DFT results

| Compound | System | Method | Remark | Result |
|---|---|---|---|---|
| Si3N4 on the polar faces of Al0.25Ga0.75N | Si atom (bonded to 5 N at 1.81 to 1.92 Å; 3.1 Å into the amorphous Si3N4 from the interface at the N face (000-1) of Al0.25Ga0.75N) in a stack | PBEsol ΔSCF on HSE06 geometries | atoms' shifts narrowly missed their lab check; one small model of the interface; the frozen core made Si's shifts 12% too large in test molecules | Si 2p binding energy shift relative to the average inside the amorphous Si₃N₄ 0.24 eV; Si 2p binding energy shift without final-state screening, measured from the average line inside the amorphous Si₃N₄ 0.46 eV; final-state part of the Si 2p CLS (vs. a-Si₃N₄ interior mean) -0.22 eV |
| Si4O5N2 on Si(001) | Si atom (bonded to 1 O at 1.70 Å and 2 Si at 2.44 to 2.46 Å; 1.3 Å from the defect's centre; 1.7 Å into the Si from the interface) at a Si vacancy (charge 0; 0.6 Å into the Si from the interface) in a stack | r²SCAN ΔSCF on HSE06 geometries | atoms' shifts narrowly missed their lab check; one small model of the interface; atoms move off their sites; the frozen core made Si's shifts 12% too large in test molecules | Si 2p CLS vs. the average BE inside defect-free Si 1.47 eV |
| HfO₂-on-SiO₂ dielectric stack on the (001) surface of silicon | Si atom (bonded to 1 O at 1.65 Å, 1 Cl at 2.08 Å and 2 Si at 2.29 to 2.31 Å; bonded to the added Cl; 0.8 Å into the Si from the Si/SiO2 interface at the channel's upper face) at a Si dangling bond (backed by two Si and one O) with added Cl (charge 0; 0.2 Å into the Si from the Si/SiO2 interface at the channel's upper face) in a stack | HSE06 ΔSCF | atoms' shifts narrowly missed their lab check; one small model of the interface; the frozen core made Si's shifts 12% too large in test molecules | Si 2p CLS vs. the same atom with the defect absent 0.74 eV |
| Si | platinum–nitrogen defect pair (Pt(Si)–N(Si)), charge +1, atom: Si with 1 N at 1.90 Å and 3 Si at 2.38 to 2.42 Å, 1.9 Å from the defect | r²SCAN ΔSCF | such values missed their lab check; one k-point can split like atoms by about 0.3 eV; the frozen core may make Si's shifts 10 to 20% too large | Si 2p binding energy shift with respect to the pristine bulk 1.27 eV; initial-state contribution to the Si 2p core-level shift relative to the perfect crystal 1.23 eV; core-hole screening component of the silicon 2p XPS chemical shift vs. the defect-free crystal 0.04 eV |